| compound | symmetry | method | mixing enthalpy with respect to Pm$\bar{3}$m NiAl and Pm$\bar{3}$m PtAl [meV per atom] |
|---|---|---|---|
| cubic Al4 Ni3 Pt1 | #229 | EAM (force field) | 10.39 |